| formula | space group | system | theory | result |
|---|---|---|---|---|
| Cu3Au-type Pt₃Sn | - | - | HSEsol | density of states within about 0.4 eV of the Fermi level 0.237 states/eV per atom |
| CrPdAu2 | P4/mmm | neutral Au-on-Cr antisite, 32-atom cell | r²SCAN | density of states within about 0.4 eV of the Fermi level 0.581 states/eV per atom; spin polarisation near the Fermi level 69.85 %; net spin moment of the cell 29.32 μB; largest spin moment on one atom 3.840 μB |
| Y₂Au₃Zn₄Al | C222 | Cd(Au) (8-fold site), 1/9 substitution | SG4 | density of states within about 0.4 eV of the Fermi level 0.468 states/eV per atom |
| RhCoNiAl₃ | P3m1 | In(Al) (next to 6 Al, 3 Co, 2 Ni and 3 Rh), 5.56% In doping | PBEsol | density of states within about 0.4 eV of the Fermi level 0.571 states/eV per atom; spin polarisation near the Fermi level 1.14 %; largest spin moment on one atom 0.433 μB |
| CuSnSb₂ | I-42d | neutral V(Sb), supercell of 32 atoms | LDA | density of states within about 0.4 eV of the Fermi level 0.514 states/eV per atom |
| Si4C | Imm2 | As substituting for Si (site 2 of 5), 1 in 40 | HSE06 | density of states within about 0.4 eV of the Fermi level 0.074 states/eV per atom |
| Mo2SeTe3 | - | sheet | PBEsol | density of states within about 0.4 eV of the Fermi level 0.319 states/eV per atom |
| BaAgO₂ | P4/mmm | neutral V(Ba), supercell of 32 atoms | r²SCAN | density of states within about 0.4 eV of the Fermi level 0.410 states/eV per atom |